Simulation summary

DFT (r2SCAN) gives CaPt4Sn3Sr2 [P-4m2] an imaginary part of the dielectric constant due to interband transitions at 3 eV of 8.7 and an imaginary part of the dielectric constant due to interband transitions at 5 eV of 5.6.

DFT (r2SCAN) predicts that Ca3Y5 [P4/mmm] has an imaginary part of the dielectric constant due to interband transitions at 3 eV of 5.5 and an imaginary part of the dielectric constant due to interband transitions at 5 eV of 3.2.

DFT (r2SCAN) predicts that Pb3SiZr5 [P63/mcm] has an imaginary part of the dielectric constant due to interband transitions at 0.5 eV of 41, an imaginary part of the dielectric constant due to interband transitions at 0.75 eV of 26, an imaginary part of the dielectric constant due to interband transitions at 1 eV of 22, an imaginary part of the dielectric constant due to interband transitions at 1.25 eV of 18, an imaginary part of the dielectric constant due to interband transitions at 1.5 eV of 23 and an imaginary part of the dielectric constant due to interband transitions at 2 eV of 22.

DFT (r2SCAN) gives PtRu2V [P4/mmm] an imaginary part of the dielectric constant due to interband transitions at 0.5 eV of 81, an imaginary part of the dielectric constant due to interband transitions at 0.75 eV of 72, an imaginary part of the dielectric constant due to interband transitions at 1 eV of 71, an imaginary part of the dielectric constant due to interband transitions at 1.25 eV of 56, an imaginary part of the dielectric constant due to interband transitions at 1.5 eV of 57 and an imaginary part of the dielectric constant due to interband transitions at 2 eV of 51.

DFT (r2SCAN) predicts that Au6Pd5Zn [Immm] has an imaginary part of the dielectric constant due to interband transitions at 3 eV of 11 and an imaginary part of the dielectric constant due to interband transitions at 5 eV of 5.1.

DFT (r2SCAN) predicts that AlCu5Pt2 [Pbam] has an imaginary part of the dielectric constant due to interband transitions at 3 eV of 9.8 and an imaginary part of the dielectric constant due to interband transitions at 5 eV of 5.5.

DFT (r2SCAN) gives MoPtRhRu [Pmmm] an imaginary part of the dielectric constant due to interband transitions at 3 eV of 26 and an imaginary part of the dielectric constant due to interband transitions at 5 eV of 6.6.

DFT (r2SCAN) gives Mg2RhAg [P4/mmm] an imaginary part of the dielectric constant due to interband transitions at 0.5 eV of 39, an imaginary part of the dielectric constant due to interband transitions at 0.75 eV of 55, an imaginary part of the dielectric constant due to interband transitions at 1 eV of 30, an imaginary part of the dielectric constant due to interband transitions at 1.25 eV of 20, an imaginary part of the dielectric constant due to interband transitions at 1.5 eV of 17 and an imaginary part of the dielectric constant due to interband transitions at 2 eV of 11.

DFT (r2SCAN) predicts that AuS4Sc6 [Cmcm] has an imaginary part of the dielectric constant due to interband transitions at 0.5 eV of 62, an imaginary part of the dielectric constant due to interband transitions at 0.75 eV of 36, an imaginary part of the dielectric constant due to interband transitions at 1 eV of 26, an imaginary part of the dielectric constant due to interband transitions at 1.25 eV of 25, an imaginary part of the dielectric constant due to interband transitions at 1.5 eV of 17 and an imaginary part of the dielectric constant due to interband transitions at 2 eV of 11.

DFT (r2SCAN) gives LaP5Y4 [Immm] an imaginary part of the dielectric constant due to interband transitions at 0.5 eV of 1.5, an imaginary part of the dielectric constant due to interband transitions at 0.75 eV of 5.3, an imaginary part of the dielectric constant due to interband transitions at 1 eV of 9.0, an imaginary part of the dielectric constant due to interband transitions at 1.25 eV of 9.2, an imaginary part of the dielectric constant due to interband transitions at 1.5 eV of 9.7 and an imaginary part of the dielectric constant due to interband transitions at 2 eV of 9.4.

DFT (r2SCAN) predicts that BaAg2SnGe [I4mm] has an imaginary part of the dielectric constant due to interband transitions at 0.5 eV of 19, an imaginary part of the dielectric constant due to interband transitions at 0.75 eV of 12, an imaginary part of the dielectric constant due to interband transitions at 1 eV of 11, an imaginary part of the dielectric constant due to interband transitions at 1.25 eV of 8.8, an imaginary part of the dielectric constant due to interband transitions at 1.5 eV of 7.8 and an imaginary part of the dielectric constant due to interband transitions at 2 eV of 12.

DFT (r2SCAN) gives GeNb2Ni3 [P63/mmc] an imaginary part of the dielectric constant due to interband transitions at 3 eV of 16 and an imaginary part of the dielectric constant due to interband transitions at 5 eV of 8.7.